Compound & Space group & System & Functional & Result \\
\hline
CaTiGa & P4/nmm & - & r²SCAN & ρλ product along [001] 64.98 10⁻¹⁶ Ω m² \\
alpha-Sr$_2$VO$_4$ & I4/mmm & (100) in-plane biaxial strain of +2.4%, no out-of-plane cell relaxation & GGA-PBEsol & N(E) within ~0.2 eV of E$_F$ 0.347 states/eV per atom; spin polarisation near the Fermi level 83.49 %; largest atomic spin magnetic moment 0.641 Bohr magnetons; strain energy per atom 14.72 meV/atom; half-trace of the in-plane stress tensor (compression negative) 7.109 GPa \\